{"formula": "B2 MgLi (110) surface", "sg": "Pm-3m, cubic", "case": "d_slab = 19.4 Å", "xc": "GGA-PBEsol", "average distance from each atom to its closest neighbor [Å]": 2.932, "slab thickness d between the centres of the outermost atoms [Å]": 17.37, "min. internuclear distance [Å]": 2.885}